First-principles data

Compound, Space group, System, Functional, Result
1T-hafnium disulphide, P-3m1, -, HSEsol, calculated lowest direct bandgap 2.605 eV
WMoS2Se2, P3m1, -1% uniaxial strain along [11-20], PBE+D3(BJ), volume per atom 18.4 Å3/atom